Calculated properties

Q: What does r2SCAN give for C14 TmMg$_2$ (remark: 4f levels left out)?
A: The theoretical VBM–CBM gap is 0.00 eV.

Q: What does HSE06 give for FePd$_4$Zn in P4/mmm, no. 123?
A: The theoretical VBM–CBM gap is 0.00 eV.

Task: estimate the HSE06 result for Li$_2$FeW$_2$O$_8$ in P$\bar{1}$, no. 2.
Answer: theoretical VBM–CBM gap 2.67 eV

Task: estimate the HSE06 result for 1T-PtS$_2$.
Answer: theoretical VBM–CBM gap 1.23 eV
In experiments on it, the band gap is 0.95 eV.

Task: estimate the HSE06 result for Tl4Tb3ErS8 in R-3m (remark: 4f levels left out).
Answer: theoretical VBM–CBM gap 2.04 eV

Q: What does HSE06 give for Cs2Tl2Se3 in C2/m?
A: The theoretical VBM–CBM gap is 0.61 eV.

Task: estimate the r2SCAN result for Y4Pd2In5 in P2/m.
Answer: theoretical VBM–CBM gap 0.00 eV

Task: estimate the HSE06 result for MgPa$_2$S$_5$ in Pbam, no. 55.
Answer: theoretical VBM–CBM gap 0.67 eV

Task: estimate the r2SCAN result for AgV$_2$O$_6$ in C2/c, no. 15.
Answer: theoretical VBM–CBM gap 0.49 eV

Task: estimate the HSE06 result for K$_4$Pa$_3$NpO$_{12}$ in Im$\bar{3}$m, no. 229.
Answer: theoretical VBM–CBM gap 3.21 eV

Task: estimate the HSE06 result for Ba6Au3IBr2 in C2/m.
Answer: theoretical VBM–CBM gap 0.00 eV

Task: estimate the HSE06 result for AgPdNpO$_6$ in C2/c, no. 15.
Answer: theoretical VBM–CBM gap 0.95 eV

Task: estimate the HSE06 result for K$_2$MnBr$_4$Cl$_2$ in I4/mmm, no. 139.
Answer: theoretical VBM–CBM gap 1.09 eV

Task: estimate the HSE06 result for Sc2Se3 in R-3c.
Answer: theoretical VBM–CBM gap 2.01 eV
Experimentally, Sc2Se3 (Fddd) has a band gap of 2.13 eV.

Q: What does HSE06 give for NaTlRuCl$_6$ in C2, no. 5?
A: The theoretical VBM–CBM gap is 1.62 eV.

Task: estimate the r2SCAN result for TiRh$_6$Ge in P4/mmm, no. 123.
Answer: theoretical VBM–CBM gap 0.00 eV

Task: estimate the HSE06 result for FeTe in Cmme.
Answer: theoretical VBM–CBM gap 1.11 eV

Task: estimate the GW (G0W0 from r2SCAN) result for CaB$_2$C$_2$ in I4/mcm, no. 140.
Answer: theoretical VBM–CBM gap 1.02 eV

Task: estimate the HSE06 result for TiPd9Te2 in P4/mmm.
Answer: theoretical VBM–CBM gap 0.00 eV

Q: What does r2SCAN give for Hf$_3$NiIr$_2$ZnAl$_2$ in Amm2, no. 38?
A: The theoretical VBM–CBM gap is 0.00 eV.

Task: estimate the r2SCAN+rVV10 result for AgSe6I2 in P-1.
Answer: theoretical VBM–CBM gap 0.00 eV

Task: estimate the HSE06 result for Ag$_5$CuF$_8$ in R3m, no. 160.
Answer: theoretical VBM–CBM gap 0.00 eV

Task: estimate the HSE06 result for CoSF in P2/m.
Answer: theoretical VBM–CBM gap 2.26 eV

Task: estimate the HSE06 result for FrHgPo in Immm.
Answer: theoretical VBM–CBM gap 0.37 eV